Computed values

[DFT-r2SCAN] glassy InGaZnO4, O atom (bonded to 2 Ga and 1 Zn; 3.53 Å from the defect) at interstitial H (charge +1; as a hydroxyl; nearest metals Ga at 2.5 Å, Zn at 2.5 Å, Zn at 2.5 Å, Zn at 2.6 Å and Ga at 3.0 Å) (remark: such values missed their lab check; a learned potential made the glass): quadrupole coupling C_Q of ¹⁷O = 5.12 MHz, field-gradient asymmetry η = 0.43